| compound | space group | functional | result |
|---|---|---|---|
| AgHfO(AsO4) | C2/c | DFT (r2SCAN) | mean electron effective mass 0.46 electron masses |
| Ti6Ge2Si | P-62m, no. 189 | DFT (r2SCAN) | electrons per atom (filled shells, Si 3p) 3.2; band centre from the Fermi level (filled shells, Si 3p) -3.00 eV |
| Ti-Mn-Co compound Ti2MnCo | P4/mmm, no. 123 | DFT (r2SCAN) | colour CIELAB (L*) 82; colour CIELAB (a*) 0.00; colour CIELAB (b*) 0.00; colour CIELAB (C*) 0.00 |
| CsCoScF6 (cesium cobalt scandium fluoride) | C2/m, no. 12 | hybrid DFT (HSE06) | sizes of the largest moments within atomic spheres (Co) 2.64 μB |